Relaxed structures from a DFT study of interstitial C at the threading mixed (a+c) dislocation in AlN (P63mc)

They can include metastable forms and reference structures, such as a clean host or a free molecule. Learned potentials proposed many of the starting structures, and made any amorphous part.

The defect in the dipole's cell (Al336CN336, charge -1, net moment 1 μB), relaxed in r2SCAN:
673
Lattice="18.421 -18.8895 1.8583 18.7425 18.8895 -2.6399 0 0 9.9566" pbc="T T T"
N 13.608 11.738 -1.676
N 22.905 11.66 -1.54
Al 27.487 7.259 -1.408
N 16.745 11.717 -1.445
N 19.851 11.693 -1.411
Al 25.944 9.866 -1.268
N 21.572 14.377 -1.265
N 15.395 14.459 -1.269
N 18.503 14.411 -1.212
Al 26.071 4.59 -1.057
Al 24.442 7.216 -1.084
Al 13.526 9.91 -1.125
Al 15.123 7.188 -0.989
Al 22.885 9.876 -0.996
Al 24.469 12.527 -1.013
N 20.384 17.098 -0.957
Al 23.039 4.529 -0.854
Al 18.271 7.206 -0.879
Al 21.376 7.204 -0.911
Al 16.676 9.902 -0.922
Al 19.801 9.892 -0.881
Al 15.182 12.621 -0.881
N 17.301 17.143 -0.936
Al 16.839 4.51 -0.797
Al 19.963 4.52 -0.775
Al 18.322 12.593 -0.768
Al 21.419 12.571 -0.809
Al 34.457 0.984 -0.659
Al 31.376 1.195 -0.711
Al 24.838 1.87 -0.704
Al 29.532 -0.509 -0.556
Al 18.678 1.822 -0.586
Al 21.764 1.828 -0.62
Al 20.084 15.284 -0.553
Al 16.988 15.323 -0.547
Al 26.623 -0.771 -0.436
N 31.925 4.733 -0.278
Al 18.887 18.006 -0.256
Al 9.434 0.454 -0.068
Al 33.413 3.703 -0.109
Al 28.726 -3.457 0.016
N 7.089 4.412 -0.012
Al 6.541 0.777 0.06
Al 3.478 0.867 0.07
N 30.598 -4.338 0.222
Al 13.184 -3.677 0.236
N 28.971 4.682 0.328
N 8.836 7.092 0.304
Al 5.421 3.535 0.392
N 10.373 4.264 0.485
N 27.444 7.269 0.473
N 10.41 9.892 0.457
Al 30.427 -6.212 0.603
N 8.724 -4.659 0.639
Al 8.614 3.43 0.606
N 25.903 9.892 0.617
Al 11.775 -6.367 0.711
Al 30.56 3.923 0.678
Al 7.193 6.205 0.702
N 11.969 7.103 0.661
N 7.179 -7.266 0.795
N 26.056 4.571 0.822
N 24.419 7.22 0.802
N 13.537 9.912 0.789
Al 29.026 6.423 0.9
N 15.136 7.177 0.923
N 22.858 9.894 0.896
N 24.418 12.567 0.874
Al 10.262 -9.01 0.977
Al 10.279 -3.872 1.006
N 32.649 -1.618 0.953
N 13.679 4.405 0.968
N 23.044 4.517 1.037
Al 10.363 6.119 1.048
N 18.277 7.202 1.024
N 21.371 7.204 0.984
Al 27.48 9.019 1.045
N 16.678 9.91 0.984
N 19.789 9.903 1.018
N 15.167 12.639 1.022
Al 32.269 -3.465 1.133
N 27.928 1.969 1.053
N 16.857 4.49 1.11
N 19.975 4.507 1.125
N 18.297 12.614 1.134
N 21.381 12.599 1.087
Al 8.751 -6.409 1.207
N 5.828 -4.572 1.174
N 31.416 1.338 1.188
N 24.855 1.84 1.193
Al 11.942 8.96 1.209
N 29.538 -0.564 1.297
N 34.484 1.015 1.252
N 12.497 1.61 1.331
N 15.602 1.762 1.312
N 18.697 1.803 1.315
N 21.781 1.81 1.279
Al 25.992 6.355 1.302
N 20.024 15.318 1.346
Al 27.64 3.761 1.372
Al 13.56 6.251 1.425
Al 24.418 8.99 1.373
Al 13.526 11.752 1.399
N 16.917 15.346 1.352
N 7.79 -1.965 1.505
N 20.515 -0.901 1.514
N 23.586 -0.888 1.481
N 26.634 -0.814 1.451
Al 12.158 3.438 1.544
Al 22.938 6.313 1.539
Al 15.09 9.007 1.477
Al 22.919 11.655 1.55
N 4.721 -1.833 1.615
N 11.316 -1.329 1.635
N 14.35 -0.993 1.634
N 17.435 -0.914 1.562
Al 34.248 -0.814 1.643
Al 24.621 3.647 1.621
Al 16.723 6.308 1.603
Al 19.849 6.311 1.635
Al 18.235 9.006 1.595
Al 21.343 8.991 1.56
Al 16.707 11.713 1.627
N 18.831 18.042 1.645
N 22.317 -14.389 1.713
N 19.203 -14.338 1.726
Al 7.387 -3.747 1.736
N 19.246 -3.608 1.743
N 22.339 -3.611 1.707
N 25.46 -3.586 1.732
Al 31.301 -0.539 1.738
Al 15.322 3.581 1.718
Al 21.554 3.618 1.741
Al 19.839 11.685 1.669
Al 15.254 14.444 1.731
N 9.408 0.487 1.794
Al 26.466 1.021 1.83
Al 29.555 1.359 1.834
Al 18.454 3.615 1.772
N 33.402 3.768 1.761
Al 21.547 14.358 1.817
N 16.158 -14.265 1.879
N 20.935 -11.684 1.87
N 24.08 -11.736 1.929
N 22.556 -9.017 1.926
N 20.947 -6.312 1.864
N 24.073 -6.319 1.892
N 16.179 -3.628 1.861
N 28.617 -3.474 1.918
Al 23.367 0.93 1.909
Al 18.45 14.391 1.855
Al 18.813 -17.979 1.951
N 17.843 -11.638 1.97
N 19.44 -8.986 1.954
N 25.7 -9.029 2.046
N 17.854 -6.3 1.956
Al 4.4 -3.643 1.993
N 6.55 0.818 1.951
Al 14.124 0.835 2.01
N 3.499 0.895 1.97
Al 17.195 0.9 1.985
Al 20.279 0.912 1.96
Al 33.017 1.99 2.003
N 16.358 -8.965 2.129
N 27.226 -6.274 2.06
N 13.158 -3.752 2.103
Al 25.175 -1.753 2.14
Al 28.253 -1.628 2.115
Al 17.248 17.117 2.144
Al 20.343 17.073 2.118
Al 20.721 -15.299 2.216
N 14.79 -11.581 2.244
N 14.789 -6.332 2.185
Al 19.015 -1.797 2.197
Al 22.093 -1.793 2.157
Al 11.167 0.524 2.18
Al 17.655 -15.261 2.292
Al 15.946 -1.821 2.279
Al 9.481 -1.485 2.338
Al 6.335 -1.018 2.287
Al 3.231 -0.925 2.347
N 5.446 3.57 2.3
Al 19.374 -12.582 2.449
Al 22.473 -12.617 2.423
Al 17.746 -4.5 2.447
Al 20.816 -4.502 2.36
Al 23.928 -4.491 2.362
Al 12.897 -1.965 2.397
N 30.437 3.702 2.447
Al 20.989 -9.9 2.506
Al 24.111 -9.928 2.549
N 13.279 -8.96 2.45
Al 19.414 -7.195 2.518
Al 22.516 -7.207 2.48
N 30.421 -6.245 2.475
Al 27.078 -4.418 2.465
N 8.629 3.435 2.497
Al 16.321 -12.534 2.638
Al 17.908 -9.875 2.616
Al 25.656 -7.193 2.579
N 11.724 -6.334 2.59
N 7.222 6.222 2.612
N 11.735 -11.579 2.667
Al 27.249 -9.955 2.749
Al 16.356 -7.193 2.691
Al 14.724 -4.546 2.653
Al 8.182 1.593 2.654
Al 5.096 1.741 2.662
Al 2.006 1.798 2.666
N 10.15 -3.653 2.776
Al 31.968 4.606 2.799
N 28.978 6.357 2.778
N 8.852 8.921 2.808
Al 14.854 -9.84 2.88
N 10.213 -8.984 2.858
Al 28.803 -7.15 2.871
N 27.436 8.986 2.926
Al 13.317 -12.449 3.046
Al 13.306 -7.201 3.012
Al 30.39 -4.372 2.961
N 32.157 -3.48 3.014
N 10.419 6.119 2.971
N 8.695 -6.354 3.086
Al 11.71 -4.549 3.107
Al 7.092 4.374 3.052
N 11.976 8.95 3.126
N 27.541 3.69 3.236
N 25.939 6.324 3.186
Al 11.798 -9.843 3.267
N 13.588 6.238 3.336
N 24.381 8.975 3.26
N 13.541 11.789 3.311
N 12.141 3.448 3.437
N 22.897 6.291 3.433
Al 8.806 7.085 3.367
N 15.105 9.012 3.386
N 22.903 11.661 3.439
Al 10.271 -7.241 3.454
N 34.181 -0.791 3.537
N 24.555 3.612 3.512
Al 29.143 4.592 3.463
N 16.719 6.297 3.507
N 19.825 6.296 3.534
N 18.235 9.006 3.497
N 21.325 8.986 3.455
Al 10.379 9.902 3.529
N 16.725 11.729 3.534
N 7.286 -3.661 3.601
N 31.279 -0.522 3.607
N 15.301 3.561 3.625
N 21.505 3.589 3.639
Al 10.417 4.295 3.571
Al 27.507 7.231 3.568
N 19.843 11.697 3.567
N 26.393 0.982 3.728
N 29.467 1.294 3.691
N 18.42 3.591 3.675
Al 11.951 7.121 3.722
Al 25.95 9.856 3.71
N 21.565 14.38 3.712
N 15.327 14.476 3.662
Al 8.841 -4.62 3.757
N 23.308 0.893 3.809
Al 13.503 9.939 3.842
N 18.484 14.419 3.758
N 18.837 -17.953 3.856
Al 7.227 -7.252 3.894
N 4.329 -3.597 3.884
N 14.096 0.801 3.905
N 17.157 0.868 3.884
N 20.23 0.879 3.86
N 33.009 2.048 3.869
Al 26.085 4.588 3.918
Al 24.448 7.214 3.894
N 25.125 -1.79 4.039
Al 32.559 -1.696 4.019
N 28.2 -1.648 3.996
Al 13.656 4.45 4.029
Al 15.118 7.198 3.986
Al 22.886 9.875 3.982
Al 24.47 12.524 3.965
N 20.364 17.104 4.021
N 17.248 17.167 4.049
N 20.743 -15.273 4.12
N 18.968 -1.831 4.095
N 22.045 -1.827 4.057
N 11.148 0.556 4.055
Al 23.042 4.531 4.123
Al 18.269 7.21 4.098
Al 21.377 7.205 4.066
Al 16.668 9.909 4.053
Al 19.798 9.894 4.096
Al 15.154 12.636 4.081
N 17.668 -15.234 4.189
N 15.902 -1.86 4.175
N 9.422 -1.377 4.24
N 6.276 -0.964 4.19
N 3.173 -0.881 4.248
Al 31.333 1.309 4.233
Al 27.877 2.039 4.17
Al 16.837 4.513 4.18
Al 19.962 4.521 4.203
Al 18.313 12.599 4.208
Al 21.416 12.572 4.168
N 19.376 -12.562 4.346
N 22.487 -12.595 4.327
Al 5.838 -4.594 4.272
N 17.698 -4.529 4.341
N 20.776 -4.526 4.26
N 23.886 -4.516 4.27
N 12.876 -2.019 4.276
Al 34.432 0.975 4.33
Al 24.827 1.873 4.271
N 20.984 -9.893 4.407
N 19.386 -7.205 4.414
N 22.501 -7.217 4.384
N 27.006 -4.45 4.368
Al 29.553 -0.472 4.375
Al 12.498 1.677 4.402
Al 15.586 1.794 4.387
Al 18.676 1.823 4.392
Al 21.759 1.829 4.358
Al 16.984 15.338 4.418
Al 20.08 15.287 4.422
N 16.308 -12.512 4.524
N 17.887 -9.868 4.508
N 24.121 -9.924 4.457
N 25.657 -7.209 4.493
N 14.66 -4.582 4.537
Al 26.612 -0.761 4.509
N 8.13 1.656 4.546
Al 17.34 -17.044 4.576
N 16.31 -7.208 4.58
Al 7.735 -2.041 4.604
Al 17.418 -0.89 4.64
Al 20.494 -0.882 4.592
Al 23.564 -0.863 4.559
N 1.961 1.839 4.568
N 5.054 1.788 4.563
Al 4.684 -1.866 4.693
Al 11.284 -1.21 4.73
Al 14.336 -0.95 4.71
N 31.861 4.694 4.66
Al 18.864 18.012 4.722
Al 19.236 -14.375 4.81
Al 22.336 -14.418 4.788
N 14.813 -9.852 4.766
N 28.81 -7.18 4.785
N 30.08 -4.415 4.762
Al 19.229 -3.591 4.823
Al 22.311 -3.592 4.783
Al 25.409 -3.549 4.815
Al 28.518 -3.409 4.835
N 13.266 -12.487 4.916
Al 20.947 -11.698 4.948
N 13.248 -7.229 4.896
Al 20.938 -6.3 4.941
Al 16.176 -3.604 4.947
Al 9.432 0.454 4.911
Al 33.386 3.713 4.872
Al 16.206 -14.315 4.971
Al 24.075 -11.746 4.998
Al 19.448 -8.987 5.036
Al 22.55 -9.014 5
Al 17.856 -6.291 5.041
Al 24.053 -6.299 4.962
N 11.625 -4.63 4.975
Al 6.538 0.778 5.039
Al 3.473 0.866 5.049
N 7.09 4.415 4.968
Al 17.872 -11.659 5.056
N 11.751 -9.871 5.148
Al 25.683 -9.022 5.114
Al 27.195 -6.231 5.121
Al 16.38 -8.973 5.22
Al 13.182 -3.679 5.215
Al 14.833 -11.625 5.345
N 10.213 -7.274 5.333
Al 14.807 -6.317 5.28
N 29.051 4.596 5.324
N 8.84 7.101 5.285
Al 5.42 3.537 5.371
N 27.46 7.243 5.443
N 10.425 9.921 5.448
Al 13.32 -8.983 5.545
Al 30.324 -6.098 5.523
N 10.373 4.266 5.464
N 8.723 -4.664 5.617
Al 8.613 3.433 5.585
N 11.971 7.108 5.64
N 25.911 9.883 5.593
Al 11.775 -6.372 5.69
Al 7.196 6.21 5.681
Al 11.802 -11.625 5.774
N 7.18 -7.272 5.774
Al 30.625 3.721 5.793
N 26.069 4.568 5.798
N 24.426 7.216 5.78
N 13.55 9.912 5.758
N 32.545 -1.645 5.933
N 13.678 4.405 5.946
Al 29.046 6.366 5.858
N 15.137 7.176 5.899
N 22.863 9.89 5.873
N 24.424 12.562 5.851
Al 10.268 -9.02 5.958
Al 10.278 -3.878 5.983
N 31.227 1.876 5.995
N 23.044 4.52 6.014
Al 10.365 6.122 6.026
N 18.279 7.2 6.001
N 21.373 7.203 5.961
Al 27.488 8.999 6.016
N 16.685 9.905 5.96
N 19.793 9.9 5.995
N 15.21 12.655 5.997
N 27.919 1.961 6.057
N 16.857 4.489 6.087
N 19.975 4.507 6.103
N 18.315 12.613 6.112
N 21.39 12.596 6.064
Al 8.753 -6.415 6.185
N 5.826 -4.573 6.152
N 29.507 -0.45 6.236
N 34.396 1.047 6.238
N 24.834 1.856 6.168
Al 11.952 8.966 6.185
Al 32.38 -3.431 6.293
N 12.496 1.611 6.309
N 15.601 1.762 6.29
N 18.694 1.803 6.293
N 21.774 1.812 6.257
Al 27.659 3.752 6.347
Al 26.003 6.35 6.279
Al 24.424 8.987 6.35
N 20.057 15.32 6.321
N 17.014 15.354 6.32
N 26.563 -0.755 6.397
Al 13.562 6.252 6.403
Al 13.577 11.735 6.366
N 17.296 -17.006 6.477
N 7.788 -1.966 6.482
N 17.433 -0.915 6.54
N 20.509 -0.9 6.493
N 23.569 -0.883 6.458
Al 12.158 3.439 6.522
Al 22.94 6.313 6.517
Al 15.098 9 6.454
Al 21.347 8.989 6.537
Al 22.926 11.652 6.527
N 4.714 -1.833 6.593
N 11.316 -1.328 6.613
N 14.349 -0.993 6.612
Al 34.157 -0.785 6.604
Al 24.623 3.657 6.599
Al 16.725 6.306 6.581
Al 19.851 6.31 6.613
Al 18.241 9.001 6.573
Al 16.731 11.7 6.603
Al 19.851 11.679 6.646
N 18.859 18.05 6.621
N 22.315 -14.388 6.693
N 19.197 -14.34 6.706
Al 7.387 -3.75 6.713
N 19.244 -3.609 6.722
N 22.336 -3.61 6.689
N 25.45 -3.567 6.728
N 28.448 -3.269 6.706
Al 15.322 3.581 6.697
Al 18.454 3.614 6.75
Al 21.554 3.619 6.718
N 20.934 -11.684 6.849
N 20.949 -6.313 6.842
N 16.178 -3.629 6.84
N 9.406 0.486 6.773
Al 26.439 1.058 6.807
Al 29.595 1.33 6.806
N 33.376 3.826 6.758
Al 15.451 14.42 6.796
Al 18.509 14.385 6.841
Al 21.568 14.355 6.797
Al 18.804 -17.984 6.934
N 16.146 -14.267 6.857
N 24.083 -11.732 6.908
N 17.839 -11.64 6.948
N 19.439 -8.987 6.932
N 22.558 -9.015 6.905
N 17.852 -6.302 6.935
N 24.079 -6.313 6.87
Al 30.898 -1.369 6.939
N 6.546 0.818 6.929
N 3.488 0.896 6.948
Al 20.275 0.913 6.939
Al 23.359 0.935 6.888
N 25.709 -9.017 7.027
N 27.25 -6.232 7.04
Al 4.398 -3.644 6.97
Al 14.123 0.835 6.988
Al 17.193 0.9 6.964
Al 32.905 2.053 6.96
N 16.353 -8.97 7.108
N 13.157 -3.752 7.081
Al 22.086 -1.792 7.137
Al 25.155 -1.735 7.123
Al 28.154 -1.463 7.057
Al 17.293 17.123 7.112
Al 20.363 17.074 7.096
Al 20.717 -15.3 7.195
N 14.777 -11.595 7.227
N 14.787 -6.334 7.163
Al 19.012 -1.798 7.176
Al 11.166 0.525 7.158
Al 17.644 -15.263 7.27
Al 20.816 -4.502 7.34
Al 23.93 -4.486 7.346
C 29.789 -3.14 7.265
Al 15.945 -1.821 7.258
Al 9.482 -1.487 7.316
Al 6.333 -1.018 7.264
Al 3.223 -0.925 7.324
N 5.444 3.571 7.278
Al 19.371 -12.582 7.427
Al 22.473 -12.615 7.402
N 13.275 -8.963 7.427
Al 17.745 -4.501 7.426
Al 27.091 -4.38 7.445
Al 12.897 -1.965 7.375
Al 20.991 -9.899 7.484
Al 24.117 -9.921 7.527
Al 19.415 -7.196 7.495
Al 22.521 -7.205 7.457
N 30.5 -6.154 7.503
N 8.628 3.436 7.475
Al 16.316 -12.536 7.617
N 11.734 -11.586 7.647
Al 17.907 -9.876 7.594
Al 25.676 -7.177 7.552
N 11.723 -6.335 7.569
Al 14.724 -4.547 7.632
Al 8.18 1.593 7.632
Al 5.091 1.741 7.64
Al 1.994 1.799 7.643
N 30.418 3.851 7.587
N 7.224 6.225 7.59
Al 27.259 -9.939 7.729
Al 16.354 -7.197 7.669
N 28.945 6.415 7.739
N 10.215 -8.988 7.837
Al 28.854 -7.1 7.842
N 10.152 -3.654 7.752
Al 31.964 4.692 7.816
N 8.863 8.933 7.786
Al 14.848 -9.849 7.857
N 10.42 6.121 7.949
N 27.426 9.003 7.901
Al 13.296 -12.494 8.011
Al 13.304 -7.204 7.991
Al 7.091 4.375 8.029
N 8.698 -6.356 8.063
Al 11.71 -4.55 8.085
N 11.988 8.949 8.102
Al 11.797 -9.853 8.248
N 32.452 -3.426 8.158
N 27.523 3.693 8.214
N 25.934 6.327 8.168
N 24.38 8.976 8.239
Al 30.804 -4.388 8.324
N 13.591 6.236 8.314
Al 8.809 7.088 8.343
Al 10.272 -7.246 8.432
N 12.141 3.448 8.415
Al 29.065 4.682 8.431
N 22.895 6.29 8.411
N 15.12 8.995 8.364
N 21.326 8.984 8.433
N 34.238 -0.76 8.498
N 24.55 3.61 8.491
Al 10.417 4.295 8.549
N 16.723 6.292 8.486
N 19.826 6.294 8.512
N 18.24 9 8.475
Al 10.394 9.906 8.501
N 7.292 -3.663 8.578
N 31.26 -0.626 8.611
N 15.302 3.56 8.603
N 21.505 3.587 8.617
Al 8.845 -4.622 8.734
N 26.41 0.978 8.711
N 29.528 1.288 8.71
N 18.421 3.589 8.653
Al 11.953 7.119 8.7
N 18.808 -17.947 8.836
N 20.234 0.879 8.839
N 23.316 0.892 8.789
Al 7.232 -7.259 8.87
N 4.342 -3.599 8.86
N 14.097 0.801 8.884
N 17.158 0.867 8.863
N 32.982 2.034 8.853
N 22.052 -1.827 9.037
N 25.138 -1.786 9.025
N 28.186 -1.651 8.971
Al 32.688 -1.645 9.034
N 11.149 0.556 9.033
Al 13.656 4.449 9.008
N 20.737 -15.272 9.097
N 18.972 -1.831 9.074
Al 27.901 2.042 9.124
N 17.653 -15.227 9.166
Al 5.846 -4.598 9.25
N 20.791 -4.524 9.24
N 15.904 -1.858 9.154
N 9.425 -1.379 9.218
N 6.282 -0.964 9.167
N 3.185 -0.88 9.225
N 19.376 -12.56 9.324
N 22.488 -12.594 9.305
N 17.704 -4.527 9.319
N 23.931 -4.513 9.252
N 12.878 -2.018 9.253
N 20.987 -9.891 9.385
N 24.126 -9.919 9.435
N 19.391 -7.201 9.392
N 22.512 -7.212 9.362
N 27.166 -4.431 9.362
Al 12.498 1.677 9.38
Al 15.588 1.793 9.366
Al 17.302 -17.036 9.548
N 16.311 -12.497 9.504
N 17.891 -9.863 9.486
N 25.681 -7.196 9.467
N 14.662 -4.579 9.515
Al 23.572 -0.865 9.541
N 8.132 1.656 9.524
N 1.967 1.841 9.544
N 5.057 1.787 9.54
N 16.314 -7.202 9.557
Al 7.739 -2.043 9.581
Al 17.421 -0.89 9.618
Al 20.499 -0.883 9.571
N 14.817 -9.833 9.742
Al 4.693 -1.867 9.67
Al 11.286 -1.21 9.708
Al 14.337 -0.95 9.689
Al 19.23 -14.374 9.786
Al 22.333 -14.417 9.765
N 28.868 -7.14 9.758
Al 19.238 -3.59 9.8
Al 22.333 -3.592 9.76
Al 25.476 -3.547 9.787
N 13.266 -12.438 9.891
Al 20.948 -11.697 9.926
N 13.248 -7.222 9.874
Al 20.945 -6.299 9.919
Al 24.066 -6.297 9.942
Al 16.179 -3.603 9.924
Al 16.202 -14.298 9.951
Al 17.876 -11.652 10.035
Al 24.076 -11.744 9.976
Al 19.451 -8.984 10.014
Al 22.554 -9.011 9.978
Al 17.861 -6.287 10.018
N 11.625 -4.626 9.953
N 11.748 -9.851 10.128
Al 25.688 -9.018 10.092
Al 27.225 -6.24 10.108
Al 16.384 -8.964 10.196
Al 14.839 -11.601 10.315
N 10.211 -7.266 10.311
Al 14.81 -6.314 10.257
Al 13.321 -8.973 10.522
Al 11.787 -11.604 10.741
N 17.304 -16.996 11.447
